Calculated properties

With r2SCAN ΔSCF on r2SCAN+rVV10 geometries, we obtain for a surface Mo atom (bonded to 10 Mo, and to C and Al of the adsorbate; 0.1 Å above the adsorbate-free surface's top heavy atom) beside intact adsorbed AlHMe2 on pristine molybdenum (110) substrate (coverage 0.89 per nm²) (remark: its lab check passed, but had no case like this; partly dissociated, with a bond stretched by over 18%; at best metastable, as a reacted form is lower) a binding energy of the Mo 3d5/2 photoemission line (zero at the Fermi level, calibrated using one measured line) of 227.65 eV, a Mo 3d5/2 binding energy shift relative to the substrate peak of -0.25 eV, a Mo 3d5/2 CLS in the initial-state approximation, relative to the substrate peak of -0.18 eV and a ΔBE_final(Mo 3d5/2) vs. substrate peak of -0.07 eV.